Computed values

r2SCAN run on Li2CuVO4 (Pmn2_1) finished: theoretical density = 3.70 g/cm3, energy above the lowest-energy combination of other phases = 14 meV per atom, crystal binding energy relative to isolated atoms = 5.04 eV/atom
r²SCAN+rVV10 run on Pb2Th5O12 (C2/m), spin-paired calculation finished: theoretical density = 9.40 g/cm3, crystal binding energy relative to isolated atoms = 7.33 eV/atom
rev-vdW-DF2 run on BaTeBr6 (R-3) finished: theoretical density = 4.85 g/cm3, energy above the lowest-energy combination of other phases = 44 meV per atom
PBE run on CsCl-type CeMg finished: theoretical density = 4.76 g/cm3, energy above the lowest-energy combination of other phases = 88 meV per atom, crystal binding energy relative to isolated atoms = 2.87 eV/atom, DOS at the Fermi level = 1.76 per eV per atom
r2SCAN run on Mn4SeS3 (P-43m) finished: theoretical density = 3.71 g/cm3, energy above the lowest-energy combination of other phases = 4 meV per atom, crystal binding energy relative to isolated atoms = 4.11 eV/atom
r²SCAN+rVV10 run on LiAu3S2 (Pccm) finished: theoretical density = 8.77 g/cm3, energy above the lowest-energy combination of other phases = 3 meV per atom
PBEsol run on PaOs2B2 (Fddd) finished: theoretical density = 14.71 g/cm3, DOS at the Fermi level = 0.85 per eV per atom
r2SCAN run on Ba8YNi (P-3m1) finished: theoretical density = 3.77 g/cm3, crystal binding energy relative to isolated atoms = 2.55 eV/atom, DOS at the Fermi level = 0.67 per eV per atom